[r²SCAN] Cs2Au5In8 [P-3m1]: formation energy = -0.29 eV per atom
[r²SCAN] rhombohedral Gd2MnAl3 [R-3m, No. 166]: formation energy = -0.49 eV per atom
[r²SCAN+rVV10] tetragonal Be2PoTe [I-42d, No. 122]: formation energy = -0.29 eV per atom
[r²SCAN+rVV10] cubic Hg6GeTe4S4 [F-43m, No. 216]: formation energy = -0.16 eV per atom
[r²SCANh] corundum-type Ti2O3: formation energy = -3.21 eV per atom; vs experimental value: formation enthalpy = -1520.9 kJ/mol (β, 298 K)
[r²SCAN+rVV10] PtS2 [Fd-3m]: formation energy = -0.43 eV per atom; vs experimental value: PtS2 (P-3m1): formation enthalpy = -108.8 kJ/mol
[r²SCAN] rock-salt LiCl [Fm-3m]: formation energy = -2.07 eV per atom; vs experimental value: formation enthalpy = -97.7 kcal/mol (single crystal, 298 K)
[GGA-PBEsol] hexagonal LuHfInN [P63mc, No. 186]: formation energy = -1.17 eV per atom
[r²SCAN+U] orthorhombic Mg2NiO4 [Imma, No. 74]: formation energy = -2.03 eV per atom
[r²SCAN] Bi12TiO20 [I23]: formation energy = -1.49 eV per atom
[r²SCAN] orthorhombic Zn3TeSe2 [Imm2, No. 44]: formation energy = -0.74 eV per atom
[r²SCAN] monoclinic Ca3Hg3Sb4 [Cm, No. 8]: formation energy = -0.61 eV per atom
[r²SCAN] Sc9Mo11Ge4Si12 [Pm]: formation energy = -0.68 eV per atom
[r²SCAN] orthorhombic FeIr5 [Cmmm, No. 65]: formation energy = -0.06 eV per atom
[r²SCAN+U+rVV10] monoclinic VBrF2 [C2/m, No. 12]: formation energy = -2.44 eV per atom
[r²SCANh] wurtz-stannite Ag2CdGeS4: formation energy = -0.48 eV per atom